DFT results

dimolybdenum carbide (Pbcn, orthorhombic), manganese replacing molybdenum by RPBE on r²SCAN geometries -> μ(Mn) 2.63 Bohr magnetons
V2N (P-31m), Mn migration by the vacancy mechanism, on V's site, paired with a vacancy of V by RPBE on r²SCAN geometries -> local magnetic moment on Mn in the transition state 0.67 Bohr magnetons